Simulation summary

Hf3InN (Cmcm) by r2SCAN meta-GGA -> B0 149 GPa
CoTcSb2O6 (C2/c) by r²SCAN+U -> B0 81 GPa
NiAs-type platinum monobismuthide (P6_3/mmc) by DFT (PBEsol) -> B0 123 GPa
SrZnOSe (P63mc) by r2SCAN meta-GGA -> B0 63 GPa